First-principles data

r²SCAN run on LiFeAl2O6 (C2/m), substitutional Ru impurity at the Fe site (Ru_Fe), 1 out of 5 (remark: not the ground state; doubtful: two programs disagree under PBEsol) finished: substitution energy = 0.96 eV
HSE run on ZrNiSi(11-20) (P63mc), 4.0 Å thick (remark: doubtful: it includes the strain energy of another functional's geometry) finished: surface energy = 2.31 J/m2
r2SCAN+D3(BJ) run on BiInSb2Te6 (Pm) finished: mean spacing of the layers = 10.31 Å
rVV10 run on HfSnTe4 (Cmc21), substitutional Se impurity at the Te site (Se_Te) (site 4 of 4), 1 out of 24 finished: substitution energy = -0.35 eV
OFR2 run on SrZn2AlSi (I4mm), neutral missing Si atom (v_Si), 25-atom supercell, referenced to the pure elements (remark: doubtful: it includes the strain energy of another functional's geometry) finished: defect formation energy = 1.83 eV
r²SCAN run on Co2AlSi2 (P-3m1), substitutional Pt impurity at the Co site (Pt_Co), 1 out of 12 finished: density of states within about 0.4 eV of the Fermi level = 0.274 states/eV per atom
WC run on Na4SnSe4(001) (P-421c), 3.6 Å thick finished: electron affinity = 3.72 eV
HSE run on V4Pt5Au(110) (P4/mmm), 5.7 Å thick (remark: doubtful: it includes the strain energy of another functional's geometry) finished: surface energy = 2.50 J/m2
LDA run on CuAlGe(110) (F-43m), 6.1 Å thick finished: density of states within about 0.2 eV of the Fermi level = 0.461 states/eV per atom
GGA-PBEsol run on Pt3AuZn2 (P4/mmm) finished: density of states within about 0.4 eV of the Fermi level = 0.347 states/eV per atom
r²SCAN run on InGa5AsSb5 (P3m1), neutral missing Sb atom (v_Sb) (site 5 of 5), 36-atom supercell finished: mean outward shift of the defect site's first shell of neighbours = -0.361 Å, largest shift of a host atom = 0.577 Å
r²SCAN run on Zn4Ge4Te3Se (P3m1) finished: density of states within about 0.4 eV of the Fermi level = 0.355 states/eV per atom